1. LiBa2AgAs2 (P-6m2): N12 V/N 27 A^3/atom
2. FeNi<sub>5</sub> (Cmmm): SevenNet-l3i5 (machine-learned potential) compression modulus 195 GPa
3. ordered Mg<sub>0.5</sub>Zn<sub>0.5</sub>HfPt<sub>2</sub> (R-3m), -1.2% uniaxial strain along [0001]: r2SCAN meta-GGA lattice parameter along the a axis 4.570 Å, c lattice constant 21.99 Å, calculated density 15.37 g/cc, mean nearest-neighbour distance 2.730 Å, d<sub>min</sub>(Mg–first shell) 2.718 Å, longest center-to-vertex distance in the Mg coordination polyhedron 2.799 Å
4. KAl<sub>2</sub>TaO<sub>6</sub> (R-3): HSE06 hybrid DFT calculated density 5.105 g/cc, mean nearest-neighbour distance 1.906 Å, lattice parameter along the a axis 5.352 Å, c lattice constant 14.56 Å, average nearest-neighbor distance at the 6-coordinate K site 2.596 Å